DFT results

RPBE-D3//r2SCAN+rVV10 gives dichloro(tetramethylethylenediamine)cobalt adsorbed on hydroxylated α-Al2O3(0001), with 15.3 bridging OH per nm² (coverage 0.73 per nm², intact) (remark: not checked against measurements) an E$_{ads}$ (negative for stable adsorption) of -1.08 eV.

RPBE at r2SCAN's lattice predicts that a pair made of O-site N and Y-site Ge in cubic yttrium(III) oxide in #206 (charge +4, C1 symmetry, local vibrational mode: the 2nd highest of 4 found about its light atoms, an asymmetric O-N-O stretch) (remark: its lab check passed, but had no case like this) has a harmonic vibrational wavenumber of 667 1/cm.

r2SCAN+rVV10//rev-vdW-DF2 predicts that a (10$\bar{1}$0)-oriented tantalum disilicide surface in #181 (outer planes as cut: Si/Si2/Ta/Si2 at depths of 0.0/0.7/1.3/2.0 Å) (remark: not checked against measurements) has a vacuum work function of 4.8 eV. As measured, TaSi2 (P6222) has a work function of 4.71 eV (298 K).

RPBE//rev-vdW-DF2 predicts that the reaction RuCp2* + H* → Ru(Cp)* + CpH* on Ru(10-15) (remark: this method puts whole depositions too far uphill) has an energy of reaction with all species adsorbed separately of -1.86 eV.

ωB97M-V//ωB97X-D3(BJ) predicts that the ionizing electron–MnCl(CO)$_3$ collision in the gas phase that yields the MnCl(CO)$_2$ cation, a neutral CO fragment and 2 free electrons (remark: not checked against measurements; far from the other functionals) has a thermodynamic energy threshold E$_{thr}$ at 0 K of 7.51 eV.

DD-r2SCAN gives Si-site Sn in sinoite (disilicon dinitride oxide) (global-minimum configuration found for each charge state) (remark: a doubtful state; not checked against measurements) a ΔV$_{rel}$ (q = -2, E$_F$ = E$_V$) of 17.6 Å³, a relaxation volume ΔV$_{rel}$ of the -2 charge state, Fermi energy at the conduction band edge of -2.6 Å³, a ∂E^f/∂ε$_{biax}$, (001) plane, tensile ε > 0, q = -2, E$_F$ = VBM of -254 meV/% and a strain derivative of the defect formation energy under uniaxial tension along [100], charge state -2, Fermi level at the VBM of -122 meV/%.

RPBE gives a Si dangling bond (backed by three C) near the interface of nitrided SiO2 on the polar faces of 4H-SiC (0.7 Å into the 4H-SiC from interface 1, the Si face, (0001), of 4H-SiC against nitrided SiO2, total charge 0, reaction: Si-H + H2O → Si-OH + H2) (remark: one path at one site in one model; not checked against measurements) an IS energy vs. isolated neutral passivated site + H$_2$O(g) of 0.99 eV, an energy of the transition state with respect to a lone neutral passivated site and a free H$_2$O molecule of 2.29 eV and a final-state energy minus the summed energies of the separate neutral passivated site and gas-phase H$_2$O molecule of -0.40 eV.

HSE06 gives a pair made of a H interstitial defect and Hf-site Mg in hafnium zirconate in #7 (alloy with ordered site occupancies, energetically preferred defect structure taken separately for each charge) (remark: the pair may not be bound; not checked against measurements) a lowest principal elastic dipole moment at charge -3 and E$_F$ = E$_v$ (positive sign: defect expands the lattice) of -0.6 eV, an intermediate principal component of the defect elastic dipole in charge state -3, Fermi energy at the valence-band maximum, positive for a defect that expands the host of 12.1 eV and a largest principal value of the elastic dipole tensor in charge state -3 with the Fermi level at the VBM (positive for lattice expansion) of 15.1 eV.

r2SCAN + T-matrix and Boltzmann transport predicts that Al-site Si in aluminium antimonide (q = +1, n$_{def}$ = 1 × 10²⁰ cm⁻³, no scattering by free carriers) (remark: this method missed its lab check on dopants that give free carriers; the defect's scattering is probably a little low) has a lattice thermal conductivity reduction at room temperature of 23 % and a Δ(1/κ) at room temperature of 4.9 m K/kW.

HSE06-D3(BJ)//r2SCAN+rVV10 predicts that the reaction GeH4(g) → GeH3* + H* (dissociative adsorption; GeH3 goes to the Ge atom and H to the Sn atom) at the two atoms of one dimer (bare Ge and bare Sn) on Ge(001)-(2×1):H surface, apart from the reacting sites (2.56 nm² simulation cell) (remark: not checked against measurements; other bonds change too; the product isn't quite the equation's) has an overall reaction energy, from the separated reactants to the product of -0.14 eV.

PBE0-D3(BJ)/SMD//B3LYP-D4 gives the aqueous cleavage of the Si-O bond of SiF2-O in the ring SiF2O(SiH2O) (a cluster model of strained SiO2) by acid hydrolysis with H3O⁺ (3 additional explicit water molecules, 1 M etchant, associative mechanism) (remark: this method missed its lab check; probably too high, as the hydronium must stay beside the bond) a Gibbs energy change ΔG for forming the prereaction complex from the separated reactants at 25 °C of 31.7 kJ/mol, a G(adduct intermediate) − G(separated reactants) at 25 °C of -3.3 kJ/mol and a Gibbs free energy of the product complex relative to the separated reactants at 25 °C of -80.0 kJ/mol.

HSE06 gives a P interstitial defect in 2H-molybdenum(IV) telluride (remark: a lower state may be missing; this method missed its lab check) a maximum stable charge state, q$_{max}$ of 1 e and a lower end of the stable charge-state range of 0.00 e.

r2SCAN gives an O atom (neighbours Ga at 1.85 Å (which has 4 O), Ga at 1.87 Å (4 O), Zn at 2.02 Å (5 O); 2.61 Å from the defect) at interstitial H (charge 0; as H on metal; nearest metals Zn at 1.8 Å, Ga at 2.8 Å, Zn at 2.9 Å, Zn at 3.0 Å and Zn at 3.2 Å) in amorphous mixed oxide of indium, gallium and zinc in the atomic proportions 1:3:6 (remark: a learned potential made the glass; the structure isn't a minimum in HSE06; this form is never the stable one in HSE06) a contact hyperfine parameter for O-17 of -28.6 MHz, a principal value of A(¹⁷O) with the smallest magnitude of -19.7 MHz, a ¹⁷O hyperfine tensor eigenvalue of second-largest magnitude of -19.8 MHz and a ¹⁷O hyperfine tensor eigenvalue of greatest magnitude of -46.4 MHz.

r2SCAN+rVV10 gives the reaction Si-O + HF → Si-F + H-O of one molecule with one Si-O bond in Si$_{36}$O$_{75}$H$_6$ model of amorphous SiO$_2$ with a 1:6 OH-to-Si ratio (before the reactant molecule is introduced, at a 1.62 Å bond chosen as representative, target Si bound to 4 O, leaving-group O shared by 2 Si with a bridging angle of 142°) (remark: the glass is a bond-switching model) a q$_{Bader}$(attacked Si) of 3.25 e and a partial charge (Bader) on the leaving O of -1.64 e.

transition-state theory on HSE06-D3(BJ)//r2SCAN+rVV10 gives 1-hexyne adsorbed on methylated a-SiO$_2$ (SiOCH model) with 2.8 Si-CH$_3$ and 1.4 OH per nm² (1.45 nm² periodic slab model) (remark: not checked against measurements; one patch of a glass that a learned potential made; the slab may have a lower form) an Arrhenius desorption activation energy of the intact molecule at 250 °C of 0.76 eV, a log10 k$_{des}$ (k$_{des}$ in s⁻¹) for desorption of the intact molecule at 150 °C of 8.1, a log10 k$_{des}$ (k$_{des}$ in s⁻¹) for desorption of the intact molecule at 250 °C of 9.9, a log10 k$_{des}$ (k$_{des}$ in s⁻¹) for desorption of the intact molecule at 350 °C of 11.0 and a log10 k$_{des}$ (k$_{des}$ in s⁻¹) for desorption of the intact molecule at 450 °C of 11.9.

r2SCAN gives an O atom (bonded to 1 In, 1 Ga and 2 Zn at 1.86 to 2.32 Å) in underdense amorphous InGaZnO$_4$ of density 4.75 g/cm³ (quenched, defect-free, sample ID 8) (remark: such values missed their lab check; a learned potential made the glass) an oxygen-17 quadrupolar coupling C_Q of -2.19 MHz and a quadrupolar asymmetry of 0.67.

HSE06 gives a Mg interstitial defect in GaAl$_7$N$_8$ (gallium aluminum nitride) in #8 (ordered alloy, chemical potentials referenced to the elemental phases) (remark: a lower state may be missing; not checked against measurements) a formation energy (E$_F$ = E$_g$/2) of 4.27 eV, a defect charge state q (E$_F$ at midgap) of 2 e, an E$_f$(q = +2, E$_F$ = E$_{VBM}$) of -0.96 eV and an E$_f$(q = 0, E$_F$ = E$_{VBM}$) of 7.69 eV.

optB88-vdW//rev-vdW-DF2 predicts that the reaction AlHCl2* → AlCl2* + H* on Rh(111) (remark: the same calculation in rev-vdW-DF2 missed its lab check) has an E$_{TS}$ − E$_{IS}$, with the adsorbed reactant as initial state of 0.03 eV and a transition-state energy relative to the gas-phase reactant of -2.77 eV.

PBEsol predicts that SrHg$_2$ intermetallic in #191 (r2SCAN-optimized geometry) (remark: the lattice has imaginary phonons at 295 K in one or more functionals) has a specific Sharvin conductance, (0001) plane of 0.406 ×10¹⁵ S/m², a specific Sharvin conductance, (10$\bar{1}$0) plane of 0.489 ×10¹⁵ S/m², a specific Sharvin conductance, (11$\bar{2}$0) plane of 0.475 ×10¹⁵ S/m² and a specific Sharvin conductance, (10$\bar{1}$1) plane of 0.509 ×10¹⁵ S/m².

PBEsol predicts that wurtzite-structure AlN containing 16.7 at.% calcium and 8.33 at.% tantalum relative to total cations (zero pressure, one Al$_{36}$Ca$_8$Ta$_4$N$_{48}$ SQS, single-domain state) (remark: not checked against measurements) has an elastic stiffness C$_{11}$ of 272 GPa, an elastic stiffness C$_{12}$ of 123 GPa, an elastic stiffness C$_{13}$ of 111 GPa, an elastic stiffness C$_{33}$ of 229 GPa and an elastic stiffness C$_{44}$ of 77 GPa.

ωB97M(2)//PBE0-D3(BJ) predicts that the gas-phase reaction Nb(NtBu)Et3 → Nb(NtBu)HEt2 + C2H4 (remark: not checked against measurements) has an enthalpy change of the reaction at 298 K of 111.1 kJ/mol.

r2SCAN predicts that a Fe interstitial defect in gallium(III) phosphide has an iron Bader net charge at a total defect charge of +2 of 0.76 e, an iron Bader net charge at a total defect charge of +1 of 0.59 e and an iron Bader net charge at a total defect charge of 0 of 0.37 e.

r2SCAN ΔSCF gives an O atom (neighbours Ga at 1.84 Å (which has 4 O), Ga at 1.90 Å (4 O), In at 2.13 Å (5 O); 3.38 Å from the defect) at an O vacancy holding one H (charge -1; as H on metal; the missing O was bonded to 3 In and 1 Ga; nearest metals Ga at 2.3 Å, In at 2.3 Å, In at 2.4 Å, In at 2.5 Å and Zn at 3.1 Å) in amorphous mixed oxide of indium, gallium and zinc in the atomic proportions 1:2:1 (remark: not checked against measurements; a learned potential made the glass; it may ionize in a larger cell; metals trap two of the electrons, and in HSE06 such forms are almost never as stable as charge +1; includes a lasting rearrangement of the glass; without the cell's charged background, about 0.2 eV higher per unit of positive charge) an O 1s BE shift vs. mean O BE of the defect-free film of -0.12 eV.

r2SCAN molecular dynamics predicts that the Ge knock-on in germanium in #227 (144-atom simulation box at 0 K, 4 bonded Ge neighbours, knock-on along [-1 0.19 0] at 47° to the direction towards one of them, Ge atom 4.5 Å forward along the recoil axis and 1.5 Å off it) has a maximum kinetic energy of any atom other than the PKA at a recoil energy of 6.91 eV of 1.1 eV, a maximum kinetic energy of any atom other than the PKA at a recoil energy of 8.29 eV of 1.8 eV, a maximum kinetic energy of any atom other than the PKA at a recoil energy of 9.95 eV of 1.3 eV, a maximum kinetic energy of any atom other than the PKA at a recoil energy of 11.9 eV of 1.5 eV, a maximum kinetic energy of any atom other than the PKA at a recoil energy of 14.3 eV of 1.6 eV and a maximum kinetic energy of any atom other than the PKA at a recoil energy of 17.2 eV of 2.4 eV.

transition-state theory on r2SCAN+rVV10 predicts that the reaction HfCp(NMe2)3 → Hf(C5H5)(NMe2)2* + NMe2* (HfCp(NMe2)3 = (cyclopentadienyl)tris(dimethylamido)hafnium) on bare TiN(100) slab (cell footprint 1.16 nm², gas pressure set to 10 Pa) (remark: this method missed its lab check on sticking probabilities; a higher saddle may lie on the way; crowded by its periodic images; the product can fall back, so it assumes a further step that takes 1 s) has a base-10 logarithm of the per-site net rate in s⁻¹ at 150 °C, assuming no competing reactions of 2.2, a base-10 logarithm of the per-site net rate in s⁻¹ at 250 °C, assuming no competing reactions of 2.0, a base-10 logarithm of the per-site net rate in s⁻¹ at 350 °C, assuming no competing reactions of -1.2 and a base-10 logarithm of the per-site net rate in s⁻¹ at 450 °C, assuming no competing reactions of -3.7.

HISS + transition-state theory with a kT/h prefactor predicts that a Si dangling bond (backed by three Si) near the interface of HfO2/SiO2 on Si(001) (0.6 Å into the Si from interface 4, the lower (001) face of Si against SiO2, total charge 0, reaction: Si-F + H2O → Si-OH + HF) (remark: one path at one site in one model; not checked against measurements) has a log10 k$_f$ (k$_f$ in s⁻¹, ZPE-corrected) at 125 °C of -4.5, a log10 k$_f$ (k$_f$ in s⁻¹, ZPE-corrected) at 400 °C of 2.8, a zero-point-corrected log10 of the reverse reaction rate in s⁻¹ at 125 °C of -0.6 and a zero-point-corrected log10 of the reverse reaction rate in s⁻¹ at 400 °C of 5.2.

r2SCAN-D4//ωB97X-D3(BJ) predicts that the gas-phase activation of CH$_4$ by Rh(acac)(CO) to give the oxidative-addition product RhH(acac)(CH$_3$)(CO) (acac: acetylacetonate) (remark: the same calculation in ωB97M-V missed its lab check on transition metals' reaction enthalpies; a species has a lower, rearranged form) has a ΔH of reaction at 298 K of -53.4 kJ/mol.

r2SCAN gives a Zn atom (bonded to 3 O; 2.82 Å from the defect) at interstitial H (charge -1; as a hydroxyl; nearest metals In at 2.6 Å, In at 2.7 Å, Zn at 2.8 Å, Ga at 2.8 Å and Zn at 3.2 Å) in amorphous mixed oxide of indium, gallium and zinc in the atomic proportions 2:1:1 (remark: such values missed their lab check; a learned potential made the glass; it may ionize in a larger cell; metals trap two of the electrons, and in HSE06 such forms are almost never as stable as charge +1) a ⁶⁷Zn C_Q of 47.9 MHz and a quadrupolar asymmetry of 0.40.

scalar-relativistic r2SCAN gives the isolated neutral Mg–Hg diatomic system (energetically most favorable electronic state identified) a gap from the lowest to the next electron configuration found with the atoms 0.7 Å apart of 0.37 eV, a gap from the lowest to the next electron configuration found with the atoms 0.8 Å apart of 0.36 eV, a gap from the lowest to the next electron configuration found with the atoms 0.9 Å apart of 0.54 eV, a gap from the lowest to the next electron configuration found with the atoms 1 Å apart of 0.93 eV, a gap from the lowest to the next electron configuration found with the atoms 1.1 Å apart of 0.01 eV and a gap from the lowest to the next electron configuration found with the atoms 1.2 Å apart of 0.50 eV.

DLPNO-CCSD(T)/CBS//B3LYP-D4 plus ωB97M-V/SMD solvation gives the aqueous Si(OSiH$_3$)$_2$F-OSiH$_3$ + HF + H$_3$O⁺ reaction (Si–O cleavage, SiO$_2$ cluster model) (associative route in 1 M pre-associated etchant with 3 extra explicit solvent waters) (remark: this method missed its lab check; the change with temperature is unreliable) a log10 of the per-bond transition state theory rate in s⁻¹ at 80 °C with 1 M preformed etchant complex of -0.2.

LAK on r2SCAN geometries predicts that an O atom (bonded to 2 In and 1 Zn; to 3 In and 1 Zn without the defect; 3.28 Å from the defect) at an O vacancy (charge 0; the missing O was bonded to 3 In and 1 Ga; nearest metals Ga at 1.6 Å, In at 1.8 Å, In at 2.4 Å, In at 2.7 Å and In at 3.4 Å) in amorphous mixed oxide of indium, gallium and zinc in the atomic proportions 3:1:1 (remark: such values missed their lab check; a learned potential made the glass) has an oxygen-17 quadrupolar coupling C_Q of 2.90 MHz.

ωB97M-V/C-PCM//B3LYP-D4 gives the reaction in water with NH$_3$ and Ta(O)(OH)$_2$(OTa(O)(OH)$_2$) as reactants and Ta(O)(OH)$_2$(NH$_2$) and Ta(O)(OH)$_3$ as products (1 molar in pure water, molecules treated as undissociated, explicit solvent omitted) (remark: checked against only a few measurements) a reaction free energy at 25 °C of 77.1 kJ/mol.